{"formula": "amorphous In-Ga oxide (In:Ga = 3:1)", "case": "In atom (bonded to 6 O at 2.09 to 2.48 Å), defect-free, quenched sample 4", "xc": "LAK on r2SCAN geometries", "remark": "such values missed their lab check, which had only other elements; a learned potential made the glass; the sign means little, as η is near 1", "QCC C_Q for In-115 [MHz]": 278}
{"formula": "a-InGaZnO (In:Ga:Zn = 2:3:1)", "case": "In atom (bonded to 5 O and 1 H; to 5 O without the defect; 2.17 Å from the defect) at an O vacancy holding two H (charge 0; as two H on metals; the missing O was bonded to 2 In, 1 Ga and 1 Zn; nearest metals In at 1.8 Å, Ga at 2.1 Å, Zn at 2.4 Å, In at 2.4 Å and In at 3.4 Å)", "xc": "DFT-r2SCAN", "remark": "such values missed their lab check, which had only other elements; a learned potential made the glass; the sign means little, as η is near 1", "QCC C_Q for In-115 [MHz]": -178, "asymmetry η_Q of the quadrupole coupling tensor": 0.98}
{"formula": "amorphous InGaZnO4 of low density (5.24 g/cm³)", "case": "In atom (with a share of the trapped electrons; neighbours O at 2.16, 2.21, 2.29 and 2.62 Å; nearest metal Zn at 3.09 Å; 3.19 Å from the defect) at an O vacancy holding one H (charge -1; as H on metal; the missing O was bonded to 1 In, 1 Ga and 1 Zn; nearest metals Ga at 1.7 Å, Zn at 1.9 Å, Zn at 2.9 Å, In at 3.2 Å and In at 3.6 Å)", "xc": "DFT-r2SCAN", "remark": "such values missed their lab check, which had only other elements; a learned potential made the glass; it may ionize in a larger cell; metals trap two of the electrons, and in HSE06 such forms are almost never as stable as charge +1", "QCC C_Q for In-115 [MHz]": -132, "asymmetry η_Q of the quadrupole coupling tensor": 0.62}
{"formula": "amorphous indium-gallium oxide (1:2 In:Ga)", "case": "In atom (bonded to 6 O at 2.13 to 2.31 Å), defect-free, melt-quenched sample 1", "xc": "r2SCAN with semicore states", "remark": "such values missed their lab check, which had only other elements; a learned potential made the glass; the sign means little, as η is near 1", "QCC C_Q for In-115 [MHz]": -179}
{"formula": "a-InGaZnO (In:Ga:Zn = 1:1:2)", "case": "In atom (bonded to 6 O at 2.06 to 2.49 Å), defect-free, melt-quenched sample 2", "xc": "HSE06 on r2SCAN geometries", "remark": "such values missed their lab check, which had only other elements; a learned potential made the glass", "QCC C_Q for In-115 [MHz]": 411}
{"formula": "amorphous indium-gallium oxide (1:1 In:Ga)", "case": "In atom (bonded to 5 O at 2.05 to 2.20 Å), defect-free, melt-quenched sample 2", "xc": "HSE06 on r2SCAN geometries", "remark": "such values missed their lab check, which had only other elements; a learned potential made the glass", "QCC C_Q for In-115 [MHz]": -150}
{"formula": "amorphous In-Ga-Zn oxide (In:Ga:Zn = 10:1:1)", "case": "In atom (with a share of the trapped electrons; neighbours O at 2.05, 2.15 and 2.28 Å; nearest metal In at 2.88 Å; 1.3 Å from the defect) at an O vacancy (charge 0; the missing O was bonded to 3 In; nearest metals In at 1.3 Å, In at 1.9 Å, In at 2.5 Å, In at 3.6 Å and In at 3.6 Å)", "xc": "HSE06 on r2SCAN geometries", "remark": "such values missed their lab check, which had only other elements; a learned potential made the glass; includes a lasting rearrangement of the glass", "QCC C_Q for In-115 [MHz]": 323, "asymmetry η_Q of the quadrupole coupling tensor": 0.36}
{"formula": "a-InGaZnO (In:Ga:Zn = 3:1:2)", "case": "In atom (bonded to 5 O at 2.09 to 2.36 Å), defect-free, melt-quenched sample 4", "xc": "DFT-r2SCAN", "remark": "such values missed their lab check, which had only other elements; a learned potential made the glass", "QCC C_Q for In-115 [MHz]": -239, "asymmetry η_Q of the quadrupole coupling tensor": 0.11}